Calculated properties

Q: What does r²SCAN give for Al3CuIr2Hf3 (P-62m) (remark: doubtful)?
A: The electronic DOS in a window of about ±0.2 eV centered on the Fermi energy is 0.326 states/eV per atom.

Q: What does LDA give for the MnWTa2 (110) surface (Fm-3m) (slab thickness = 6.6 Å)?
A: The electronic DOS in a window of about ±0.2 eV centered on the Fermi energy is 1.113 states/eV per atom, the spin polarisation near the Fermi level is -2.26 % and the maximum atom-resolved spin moment is 1.784 Bohr magnetons.

Task: estimate the PBEsol result for the NiZrGe (010) surface (Pnma) (slab thickness = 7.7 Å).
Answer: electronic DOS in a window of about ±0.2 eV centered on the Fermi energy 0.903 states/eV per atom

Q: What does r²SCAN give for the (0001) surface of Ag3Sn (P63/mmc) (4.7 Å film) (remark: doubtful: the k-mesh, or the interpolation on it, may be too coarse)?
A: The electronic DOS in a window of about ±0.2 eV centered on the Fermi energy is 0.439 states/eV per atom.

Task: estimate the r²SCAN result for the Cu2BaP4 (010) surface (Fddd) (slab thickness = 7.5 Å).
Answer: electronic DOS in a window of about ±0.2 eV centered on the Fermi energy 0.182 states/eV per atom

Q: What does r²SCAN give for Rh2TaHf3 (P4/mmm)?
A: The electronic DOS in a window of about ±0.2 eV centered on the Fermi energy is 0.605 states/eV per atom.

Q: What does LDA give for MoNbTi2C4 (R-3m)?
A: The electronic DOS in a window of about ±0.2 eV centered on the Fermi energy is 0.389 states/eV per atom.

Q: What does PBEsol give for Y3GeTe2 (Immm)?
A: The electronic DOS in a window of about ±0.2 eV centered on the Fermi energy is 0.325 states/eV per atom, the shear modulus (VRH average) is 40.27 GPa, the E_VRH is 100.8 GPa, the Voigt-Reuss-Hill Poisson ratio ν_VRH is 0.251, the polycrystalline longitudinal sound velocity is 4.465 km/s and the isotropic aggregate VS is 2.573 km/s.